DD-RSH-CAM predicts that a substitutional Ce impurity at the Ge site in cristobalite-like GeSe2 (space group I-42d) (remark: this charge state isn't settled) has a Ce–Se nearest-neighbour bond length for charge +1 of 2.76 angstrom, a Ce off-site displacement, q = +1 of 2.48 angstrom, a Ce–Se nearest-neighbour bond length for charge -1 of 2.80 angstrom, a Ce off-site displacement, q = -1 of 1.06 angstrom, a Ce–Se nearest-neighbour bond length for charge -3 of 2.85 angstrom and a Ce off-site displacement, q = -3 of 0.26 angstrom.